We ran RPBE on the (101) RhNiCeAs2 surface in P4/nmm and found that its adsorption energy of O by RPBE is -1.39 eV, its adsorption energy of CO by RPBE is -0.73 eV and its adsorption energy of O less that of CO by RPBE is -0.66 eV. When the (112) PbPd5As surface in P4/mmm is calculated with RPBE, the adsorption energy of O by RPBE is 1.68 eV, the adsorption energy of OH by RPBE is 0.53 eV and the adsorption energy of O less that of OH by RPBE is 1.14 eV. When the (100) ZrSc3As4 surface in Pm-3m (slab: large) is calculated with RPBE, the adsorption energy of O by RPBE is 0.03 eV. When the (12-31) Ni9Fe3Mg2P7 surface in P-6 is calculated with RPBE, the adsorption energy of O by RPBE is -0.22 eV, the adsorption energy of C by RPBE is 2.70 eV and the adsorption energy of C less that of O by RPBE is 2.92 eV. When Au2Ag in Immm is calculated with RPBE, the adsorption energy of O by RPBE is 2.56 eV, the adsorption energy of S by RPBE is -0.06 eV and the adsorption energy of O less that of S by RPBE is 2.62 eV. We ran RPBE on the (01-11) surface of Au2Cd3 in P-3m1 (remark: relaxed again to a volume 8% larger than its try's) and found that its adsorption energy of O by RPBE is 1.67 eV, its adsorption energy of OOH by RPBE is 4.01 eV and its adsorption energy of O less that of OOH by RPBE is -2.34 eV. We ran RPBE on the (102) Cu5LiAs2Se8 surface in P-4 and found that its adsorption energy of O by RPBE is 1.68 eV. We ran RPBE on the (11-21) InNiPr surface in P-62m and found that its adsorption energy of O by RPBE is -1.37 eV, its adsorption energy of N by RPBE is -0.61 eV and its adsorption energy of N less that of O by RPBE is 0.77 eV. When the (001) CdTa3 surface in C2/m (slab: large) is calculated with RPBE, the adsorption energy of O by RPBE is 1.39 eV. We ran RPBE on the (0001) Zr3AsS4 surface in R-3m and found that its adsorption energy of O by RPBE is 0.52 eV. When the (0001) Ti10In2N9 surface in R-3m (slab: large) is calculated with RPBE, the adsorption energy of O by RPBE is 0.59 eV. When the (10-1) Bi3Se3S surface in P21/m is calculated with RPBE (remark: relaxed again to an a axis 14% longer than its try's), the adsorption energy of O by RPBE is 0.56 eV, the adsorption energy of CO by RPBE is -0.03 eV and the adsorption energy of O less that of CO by RPBE is 0.59 eV. When the (01-12) PtNi surface in R-3m (slab: large) is calculated with RPBE, the adsorption energy of O by RPBE is 1.05 eV. We ran RPBE on the (001) NbTaS surface in P4/nmm (slab: large) and found that its adsorption energy of O by RPBE is 1.42 eV. We ran RPBE on the (001) Au3Cu6Pt3Y surface in Imm2 and found that its adsorption energy of O by RPBE is 0.56 eV, its adsorption energy of CO by RPBE is -1.36 eV and its adsorption energy of O less that of CO by RPBE is 1.91 eV. When the (100) In20Au4CuRh5LiNa surface in Cm is calculated with RPBE, the adsorption energy of O by RPBE is 0.13 eV, the adsorption energy of CO by RPBE is -1.41 eV and the adsorption energy of O less that of CO by RPBE is 1.54 eV. We ran RPBE on the (101) Sn8Pt7CuTe8 surface in P1 and found that its adsorption energy of O by RPBE is 0.66 eV, its adsorption energy of CO by RPBE is -0.68 eV and its adsorption energy of O less that of CO by RPBE is 1.34 eV. We ran RPBE on the (001) Rh2Mn2Sb surface in P4/nmm (remark: relaxed again to a volume 11% larger than its try's) and found that its adsorption energy of O by RPBE is 0.72 eV, its adsorption energy of CO by RPBE is -0.80 eV and its adsorption energy of O less that of CO by RPBE is 1.52 eV. We ran RPBE on the (0001) surface of Li6Rh4Pt8Ge3Si3 in P-3m1 and found that its adsorption energy of O by RPBE is -0.38 eV, its adsorption energy of CO by RPBE is -2.01 eV and its adsorption energy of O less that of CO by RPBE is 1.63 eV. We ran RPBE on the (001) Ir3Os7La10Si10 surface in P-4m2 and found that its adsorption energy of O by RPBE is -1.69 eV. We ran RPBE on the (111) facet of iron monoboride (FeB) in Cmcm (slab: large) and found that its adsorption energy of O by RPBE is -0.25 eV. When the (0001) Nb5Ga2N4 surface in P-6m2 (slab: large) is calculated with RPBE, the adsorption energy of O by RPBE is -0.13 eV. We ran RPBE on Rh3In5GaTe in Fmm2 (remark: +0.38 eV and −0.02 eV on other faces) and found that its adsorption energy of O by RPBE is 0.76 eV. When the (31-2) InNi2Li2O5 surface in C2/m (slab: large) is calculated with RPBE, the adsorption energy of O by RPBE is 2.82 eV.